First-principles data

At the r2SCAN level, Ga2SbTe4 (I4/m, No. 87) shows an average volume per atom of 32.9 A^3/atom.